| Crystal | Space group | Functional | Remark | Energy of mixing ΔE$_{mix}$ (reference states: SnTaNbO$_{6}$ and SnTaNbS$_{6}$, both in space group Cm) [meV atom⁻¹] |
|---|---|---|---|---|
| SnTaNbS$_{4}$O$_{2}$ | Cm | revTPSS | doubtful: it includes the strain energy of another functional's geometry | -44.42 |